Calculated properties

Within r²SCAN, CdZr (space group P4/nmm) is found to have a net moment of 0.0 μB/atom.
Within r²SCAN+rVV10, ordered Mg0.25Cd0.25Zn0.5Te (space group I-4) is found to have a density of 5.22 g/cm³, an energy above competing phases of 10 meV/atom and a cohesive energy of 2.71 eV/atom.
Sc16Ge15RuO56 (space group R-3m) was studied in r²SCAN (remark: the magnetic order is undecided), where its largest atomic moment equals 1.19 μB and its magnetisation equals 0.03 T.
Within BEEF-vdW, on RPBE's structures, Ti6N(2-1-11) (space group P-31m) is found to have an adsorption energy of H by BEEF-vdW of -1.13 eV.